Computed values

At the r²SCAN level, wurtzite-structure GaN containing 2.08 at.% lithium and 4.17 at.% silicon relative to total cations (0 GPa, Ga₄₅Si₂LiN₄₈ quasirandom supercell, single configuration) (remark: not checked against measurements) shows a static permittivity perpendicular to c (at fixed strain) of 9.66 and a static permittivity along c (at fixed strain) of 10.72. According to r2SCAN+rVV10//rev-vdW-DF2, cyclo-C(CH₂CH₃)CH₂CH₂CHCHCH adsorbed on Mo(110) (remark: the same calculation in rev-vdW-DF2 missed its lab check on binding energies) has a harmonic free energy of adsorption at 10 Pa (200 °C) of -1.70 eV, a harmonic free energy of adsorption at 10 Pa (300 °C) of -1.40 eV and a harmonic free energy of adsorption at 10 Pa (400 °C) of -1.10 eV. According to PBE0-D3(BJ) on r2SCAN+rVV10 geometries, the reaction Si-O + HF → Si-F + H-O of one molecule with one Si-O bond in amorphous SiO2 with one OH group to six Si (modelled as Si36O75H6) (at one 1.62 Å bond picked as typical, with the attacked Si bonded to 4 O, and the leaving O to 2 Si at an angle of 142° to the bond) (remark: the same calculation in r2SCAN+rVV10 missed its lab check on reaction energies; the glass is a bond-switching model) has a reaction energy (from the free gas and the empty glass, negative if favourable) of -0.07 eV. According to r²SCAN, an O atom (neighbours Ga at 1.83 Å (which has 4 O), Zn at 2.05 Å (5 O), Zn at 2.06 Å (4 O), In at 2.20 Å (6 O); 3.7 Å from the defect) at an O vacancy holding one H (charge +1; as H on metal; the missing O was bonded to 2 In, 1 Ga and 1 Zn; nearest metals In at 1.8 Å, Zn at 2.2 Å, Ga at 2.2 Å, In at 2.5 Å and Zn at 3.4 Å) in amorphous InGaZnO_x (In/Ga/Zn molar ratio 1/3/6) (remark: not checked against measurements; a learned potential made the glass; includes a lasting rearrangement of the glass; without the cell's charged background, about 0.2 eV higher per unit of positive charge; with the core hole its sign may differ) has an initial-state O 1s binding-energy shift (relative to its element's mean in the defect-free film) of 0.18 eV and an initial-state O 1s binding-energy shift (relative to the same atom without the defect) of 0.65 eV. At the PBEsol ΔSCF on r2SCAN+rVV10 geometries level, an F atom (bonded to Si of the surface) of reacted GeF4 (split into F3GeHO (with OH from the slab, with no bond to the surface) and F (on Si)) on SiO₂(101) (α-cristobalite, single SiOH: 4.9 nm⁻²) (adsorbate coverage of 0.61 per nm²) (remark: not checked against measurements; other products may be lower) shows a core-level F 1s binding-energy shift (relative to F bonded to Ge in gaseous GeF4) of -1.40 eV. At the LAK + Landauer transport level, the hcp Ru(0001)/CsCl-type OsSi(110) interface (layers bottom-up, 15:8 surface cells, max. strain 1.2%, close-packed directions parallel) (remark: the same calculation in r2SCAN missed its lab check on sharp joins of pure metals; an idealized interface) shows a specific resistance of 4.39 fΩ m², a mean electron reflection probability (incident from the lower Ru) of 89.7 %, a mean electron reflection probability (incident from the upper OsSi) of 61.7 % and a Landauer conductance per area of 0.1724 ×10¹⁵ S/m². According to HSE, interstitial oxygen in amorphous indium gallium zinc oxide (In:Ga:Zn = 10:1:1) (local structure when q = 0: peroxide unit, one O bound to Ga/In at 1.87/2.24 Å, the other to In/In at 2.21/2.30 Å) (remark: a learned potential made the glass; not checked against measurements, and a related check on crystals missed; a single hole may be bound too weakly; one site in one model) has a transition level below conduction band (0/-1) of -0.43 eV, a transition level below conduction band (-1/-2) of 1.03 eV, a transition level above valence band (0/-1) of 2.50 eV and a transition level above valence band (-1/-2) of 1.05 eV. At the r2SCAN+rVV10 level, the reaction SiMe3Cl → SiMe3* + Cl* (SiMe3Cl = chlorotrimethylsilane) on bare Ru(0001) (1.01 nm² cell) (remark: this method missed its lab check on barriers) shows an activation barrier (from the adsorbed state) of 0.58 eV and a transition-state energy (relative to the separated reactants) of -0.29 eV. At the BEEF-vdW on rescaled rev-vdW-DF2 geometries level, Si-terminated TaSi₂(101̄2) with one Ta atom 3.3 Å below the surface replaced by W (remark: the same calculation in rev-vdW-DF2 missed its lab check on pure metals) shows a substitution energy (W taken from solid W, Ta returned to solid Ta) of 0.55 eV and a segregation energy (from the like site 4.2 Å deep, negative if this site is favored) of -0.02 eV. At the HSE06-D3(BJ)//r2SCAN+rVV10 level, the etch step (*Si)2(*SiCl)SnCl + HCl(g) → (*Si)(*SiCl)SnCl2 + *SiH (HCl breaking the Sn-Si back bond; Sn in place of the reacting Si atom) on Si(100)(2×1) with two Cl atoms per dimer (one on each Si) (periodic slab with a lateral area of 1.18 nm²) (remark: its k-points omit Γ, so the gap may be too wide) shows a calculated gap of the thin slab with its surface states (before the step) of 1.92 eV, a highest occupied level of the slab (before the step, relative to vacuum) of -6.58 eV, a lowest unoccupied level of the slab (before the step, relative to vacuum) of -4.66 eV, a calculated gap of the thin slab with its surface states (at the transition state) of 1.77 eV and a calculated gap of the thin slab with its surface states (with the products adsorbed) of 2.01 eV. According to GGA-PBEsol, indium-doped wurtzite AlN (25% of cation sites) with dopants filling consecutive basal planes in turn (Al₃₆In₁₂N₄₈ cell at zero stress, most favorable ferroelectric switching path found without constraints in 48 formula units) (remark: not checked against measurements) has a switching barrier of 91.8 meV per formula unit. At the CCSD(T)//ωB97X-D3(BJ) level, the gas-phase dissociative ionization e⁻ + TiEtCl2 → TiCl2 + C2H5⁺ + 2 e⁻ (remark: not checked against measurements) shows a thermochemical threshold energy at 0 K of 10.60 eV.